Computed values

- monoclinic hafnium oxide [P21/c, No. 14], indium–fluorine complex (In_{Hf}–F_{O}), on the O site with 3 Hf neighbours at a mean 2.08 Å, net spin 1 μB at charge +1 and 0 μB at charge 0: HSE06 (remark: from an extrapolated curve; such values missed their lab check) reorganization energy in charge state +1, from the optimized geometry of charge state 0 1.05 eV, HR factor, q = +1, starting at the q = 0 geometry 33
- rutile (titanium dioxide), platinum replacing titanium, net spin 1 μB at charge +1 and 0 μB at charge 0: HISS (remark: depends on the cell's size; such values missed their lab check) reorganization energy in charge state +1, from the optimized geometry of charge state 0 0.91 eV, HR factor, q = +1, starting at the q = 0 geometry 22, effective vibrational quantum ħΩ at charge +1 along the generalized coordinate Q between charge states +1 and 0 35 meV, reorganization energy in charge state 0, from the optimized geometry of charge state +1 1.15 eV, HR factor, q = 0, starting at the q = +1 geometry 28, effective vibrational quantum ħΩ at charge 0 along the generalized coordinate Q between charge states +1 and 0 36 meV
- bixbyite indium oxide [Ia-3, No. 206], rhenium replacing indium, on the In site with 6 O neighbours at a mean 2.19 Å, net spin 1 μB at charge +3 and 2 μB at charge +2: HSE06 (remark: such values missed their lab check) reorganization energy in charge state +3, from the optimized geometry of charge state +2 0.98 eV, HR factor, q = +3, starting at the q = +2 geometry 23, effective vibrational quantum ħΩ at charge +3 along the generalized coordinate Q between charge states +3 and +2 38 meV, reorganization energy in charge state +2, from the optimized geometry of charge state +3 1.04 eV, HR factor, q = +2, starting at the q = +3 geometry 25, effective vibrational quantum ħΩ at charge +2 along the generalized coordinate Q between charge states +3 and +2 37 meV
- α-alumina, vacancy–carbon complex (V_{O}–C_{Al}), net spin 1 μB at charge +2 and 0 μB at charge +1: r²SCAN (remark: one charge is never the lowest (negative U); a lower electronic state was found; such values missed their lab check) reorganization energy in charge state +2, from the optimized geometry of charge state +1 2.04 eV, reorganization energy in charge state +1, from the optimized geometry of charge state +2 3.22 eV
- rutile SnO2 [P42/mnm], Ir on Sn's site, net spin 2 μB at charge +1 and 1 μB at charge 0: HSE06 (remark: such values missed their lab check) reorganization energy in charge state +1, from the optimized geometry of charge state 0 0.68 eV, HR factor, q = +1, starting at the q = 0 geometry 12, effective vibrational quantum ħΩ at charge +1 along the generalized coordinate Q between charge states +1 and 0 50 meV, reorganization energy in charge state 0, from the optimized geometry of charge state +1 0.68 eV, HR factor, q = 0, starting at the q = +1 geometry 12, effective vibrational quantum ħΩ at charge 0 along the generalized coordinate Q between charge states +1 and 0 50 meV
- cubic yttrium oxide [Ia-3, No. 206], silicon replacing yttrium, on the Y site with 6 O neighbours at a mean 2.28 Å, net spin 0 μB at charge +1 and 1 μB at charge 0: r²SCAN (remark: one charge is never the lowest (negative U); from an extrapolated curve; such values missed their lab check) reorganization energy in charge state 0, from the optimized geometry of charge state +1 0.88 eV, HR factor, q = 0, starting at the q = +1 geometry 23
- cubic diamond (carbon), hydrogen–sulfur complex (H_{i}–S_{C}), net spin 0 μB at charge +1 and 1 μB at charge 0: DD-r2SCAN (remark: such values missed their lab check) reorganization energy in charge state +1, from the optimized geometry of charge state 0 0.55 eV, HR factor, q = +1, starting at the q = 0 geometry 7.9, effective vibrational quantum ħΩ at charge +1 along the generalized coordinate Q between charge states +1 and 0 70 meV, reorganization energy in charge state 0, from the optimized geometry of charge state +1 0.42 eV, HR factor, q = 0, starting at the q = +1 geometry 6.6, effective vibrational quantum ħΩ at charge 0 along the generalized coordinate Q between charge states +1 and 0 64 meV
- rhombohedral lanthanum aluminate, manganese replacing aluminum, net spin 4 μB at charge 0 and 5 μB at charge -1: r²SCAN (remark: such values missed their lab check) reorganization energy in charge state 0, from the optimized geometry of charge state -1 1.26 eV, HR factor, q = 0, starting at the q = -1 geometry 32, effective vibrational quantum ħΩ at charge 0 along the generalized coordinate Q between charge states 0 and -1 34 meV, reorganization energy in charge state -1, from the optimized geometry of charge state 0 1.26 eV, HR factor, q = -1, starting at the q = 0 geometry 32, effective vibrational quantum ħΩ at charge -1 along the generalized coordinate Q between charge states 0 and -1 33 meV
- beta-silicon nitride, hydrogen–hydrogen complex (H_{i}–H_{i}), net spin 1 μB at charge -1 and 0 μB at charge -2, in a metastable form at charge -1: HISS (remark: one charge is never the lowest (negative U); the pair isn't bound at some charges; such values missed their lab check) reorganization energy in charge state -1, from the optimized geometry of charge state -2 1.18 eV, HR factor, q = -1, starting at the q = -2 geometry 16, effective vibrational quantum ħΩ at charge -1 along the generalized coordinate Q between charge states -1 and -2 69 meV, reorganization energy in charge state -2, from the optimized geometry of charge state -1 1.91 eV, HR factor, q = -2, starting at the q = -1 geometry 22, effective vibrational quantum ħΩ at charge -2 along the generalized coordinate Q between charge states -1 and -2 84 meV
- α-quartz silica, phosphorus–magnesium complex (P_{Si}–Mg_{Si}), net spin 1 μB at charge -2 and 0 μB at charge -3: r²SCAN (remark: one charge is never the lowest (negative U); the pair isn't bound at some charges; an unsure charge correction; such values missed their lab check) reorganization energy in charge state -2, from the optimized geometry of charge state -3 2.69 eV, reorganization energy in charge state -3, from the optimized geometry of charge state -2 2.57 eV
- IGZO [P2/m, No. 10], fluorine–aluminum complex (F_{i}–Al_{Ga}), with its cations ordered, net spin 1 μB at charge 0 and 0 μB at charge -1: HSE06 (remark: such values missed their lab check) reorganization energy in charge state 0, from the optimized geometry of charge state -1 0.94 eV, HR factor, q = 0, starting at the q = -1 geometry 36, effective vibrational quantum ħΩ at charge 0 along the generalized coordinate Q between charge states 0 and -1 21 meV, reorganization energy in charge state -1, from the optimized geometry of charge state 0 1.53 eV, HR factor, q = -1, starting at the q = 0 geometry 52, effective vibrational quantum ħΩ at charge -1 along the generalized coordinate Q between charge states 0 and -1 26 meV
- rutile germanium dioxide, osmium replacing germanium, net spin 0 μB at charge +2 and 1 μB at charge +1: DD-r2SCAN (remark: a lower electronic state was found; such values missed their lab check) reorganization energy in charge state +2, from the optimized geometry of charge state +1 0.82 eV, HR factor, q = +2, starting at the q = +1 geometry 11, effective vibrational quantum ħΩ at charge +2 along the generalized coordinate Q between charge states +2 and +1 69 meV, reorganization energy in charge state +1, from the optimized geometry of charge state +2 0.84 eV, HR factor, q = +1, starting at the q = +2 geometry 11, effective vibrational quantum ħΩ at charge +1 along the generalized coordinate Q between charge states +2 and +1 70 meV
- B3 aluminum arsenide, chromium replacing aluminum, net spin 3 μB at charge 0 and 4 μB at charge -1: HSE06 (remark: such values missed their lab check) reorganization energy in charge state 0, from the optimized geometry of charge state -1 0.19 eV, HR factor, q = 0, starting at the q = -1 geometry 11, effective vibrational quantum ħΩ at charge 0 along the generalized coordinate Q between charge states 0 and -1 15 meV, reorganization energy in charge state -1, from the optimized geometry of charge state 0 0.18 eV, HR factor, q = -1, starting at the q = 0 geometry 11, effective vibrational quantum ħΩ at charge -1 along the generalized coordinate Q between charge states 0 and -1 15 meV
- ordered Hf0.5Zr0.5O2 [Pc, No. 7], nitrogen replacing oxygen, on the O site with 1 Hf + 2 Zr neighbours at a mean 2.11 Å, net spin 0 μB at charge +3 and 1 μB at charge +2, in a metastable form at charge +2: HISS (remark: it has rearranged away from the named sites; a lower electronic state was found; such values missed their lab check) reorganization energy in charge state +3, from the optimized geometry of charge state +2 2.72 eV, reorganization energy in charge state +2, from the optimized geometry of charge state +3 3.87 eV
- wurtzite gallium nitride [P63mc, No. 186], vacancy–magnesium complex (V_{Ga}–Mg_{Ga}), net spin 2 μB at charge +2 and 1 μB at charge +1: HSE06 (remark: the same atoms are lower as another defect; from an extrapolated curve; such values missed their lab check) reorganization energy in charge state +2, from the optimized geometry of charge state +1 0.68 eV, HR factor, q = +2, starting at the q = +1 geometry 18
- monoclinic zirconia, gallium replacing zirconium, net spin 2 μB at charge +1 and 1 μB at charge 0, in a metastable form at charge 0: r²SCAN (remark: the same atoms are lower as another defect; from an extrapolated curve; such values missed their lab check) reorganization energy in charge state +1, from the optimized geometry of charge state 0 0.81 eV, HR factor, q = +1, starting at the q = 0 geometry 26
- β-gallium oxide [C2/m, No. 12], vacancy–magnesium complex (V_{Ga}–Mg_{Ga}), on the Ga site with 4 O neighbours at a mean 1.84 Å and the Ga site with 4 O neighbours at a mean 1.84 Å, net spin 1 μB at charge +1 and 2 μB at charge 0, in a metastable form at charge 0: HISS (remark: the same atoms are lower as another defect; one charge is never the lowest (negative U); the pair isn't bound at some charges; such values missed their lab check) reorganization energy in charge state +1, from the optimized geometry of charge state 0 2.58 eV
- diamond cubic silicon [Fd-3m, No. 227], platinum–nitrogen complex (Pt_{Si}–N_{Si}), net spin 0 μB at charge +1 and 1 μB at charge 0: HSE06 (remark: one charge is never the lowest (negative U); such values missed their lab check) reorganization energy in charge state +1, from the optimized geometry of charge state 0 0.12 eV, HR factor, q = +1, starting at the q = 0 geometry 5.4, effective vibrational quantum ħΩ at charge +1 along the generalized coordinate Q between charge states +1 and 0 22 meV, reorganization energy in charge state 0, from the optimized geometry of charge state +1 0.12 eV, HR factor, q = 0, starting at the q = +1 geometry 5.4, effective vibrational quantum ħΩ at charge 0 along the generalized coordinate Q between charge states +1 and 0 22 meV
- tungstenite (tungsten disulfide) [P63/mmc, No. 194], titanium replacing tungsten, net spin 0 μB at charge 0 and 1 μB at charge -1: r²SCAN (remark: such values missed their lab check) reorganization energy in charge state 0, from the optimized geometry of charge state -1 0.01 eV, HR factor, q = 0, starting at the q = -1 geometry 0.21, effective vibrational quantum ħΩ at charge 0 along the generalized coordinate Q between charge states 0 and -1 25 meV, reorganization energy in charge state -1, from the optimized geometry of charge state 0 0.01 eV, HR factor, q = -1, starting at the q = 0 geometry 0.21, effective vibrational quantum ħΩ at charge -1 along the generalized coordinate Q between charge states 0 and -1 25 meV
- A-lanthanum oxide, cobalt replacing lanthanum, net spin 3 μB at charge -1 and 2 μB at charge -2, in a metastable form at charge -1: DD-r2SCAN (remark: it has rearranged away from the named sites; such values missed their lab check) reorganization energy in charge state -1, from the optimized geometry of charge state -2 1.81 eV
- zinc-blende CdTe [F-43m], Pb on Cd's site, net spin 1 μB at charge +1 and 0 μB at charge 0: DD-r2SCAN (remark: such values missed their lab check) reorganization energy in charge state +1, from the optimized geometry of charge state 0 0.20 eV, HR factor, q = +1, starting at the q = 0 geometry 16, effective vibrational quantum ħΩ at charge +1 along the generalized coordinate Q between charge states +1 and 0 12 meV, reorganization energy in charge state 0, from the optimized geometry of charge state +1 0.23 eV, HR factor, q = 0, starting at the q = +1 geometry 17, effective vibrational quantum ħΩ at charge 0 along the generalized coordinate Q between charge states +1 and 0 12 meV
- 4H-SiC [P63mc], vacancy of C next to interstitial H, on the quasi-cubic site of C, net spin 0 μB at charge +1 and 1 μB at charge 0: HSE06 (remark: such values missed their lab check) reorganization energy in charge state +1, from the optimized geometry of charge state 0 0.44 eV, HR factor, q = +1, starting at the q = 0 geometry 7.9, effective vibrational quantum ħΩ at charge +1 along the generalized coordinate Q between charge states +1 and 0 49 meV, reorganization energy in charge state 0, from the optimized geometry of charge state +1 0.43 eV, HR factor, q = 0, starting at the q = +1 geometry 7.6, effective vibrational quantum ħΩ at charge 0 along the generalized coordinate Q between charge states +1 and 0 49 meV
- zinc blende gallium phosphide [F-43m, No. 216], silver replacing gallium, net spin 3 μB at charge +1 and 2 μB at charge 0: HSE06 (remark: the spin is unsure; such values missed their lab check) reorganization energy in charge state +1, from the optimized geometry of charge state 0 0.14 eV, HR factor, q = +1, starting at the q = 0 geometry 7.8, effective vibrational quantum ħΩ at charge +1 along the generalized coordinate Q between charge states +1 and 0 16 meV, reorganization energy in charge state 0, from the optimized geometry of charge state +1 0.15 eV, HR factor, q = 0, starting at the q = +1 geometry 8.0, effective vibrational quantum ħΩ at charge 0 along the generalized coordinate Q between charge states +1 and 0 17 meV
- wurtzite zinc oxide [P63mc, No. 186], vacancy–gallium complex (V_{Zn}–Ga_{Zn}), net spin 1 μB at charge 0 and 0 μB at charge -1: r²SCAN (remark: such values missed their lab check) reorganization energy in charge state 0, from the optimized geometry of charge state -1 0.26 eV, HR factor, q = 0, starting at the q = -1 geometry 4.9, effective vibrational quantum ħΩ at charge 0 along the generalized coordinate Q between charge states 0 and -1 26 meV, reorganization energy in charge state -1, from the optimized geometry of charge state 0 0.28 eV, HR factor, q = -1, starting at the q = 0 geometry 5.4, effective vibrational quantum ħΩ at charge -1 along the generalized coordinate Q between charge states 0 and -1 31 meV